DFT (LDA) run on Nb7BaO9 (P4/mmm), O-site C (C(O)) (site 3 of 4), 11.1% C-doped finished: density of states within about 0.4 eV of the Fermi level = 0.333 states/eV per atom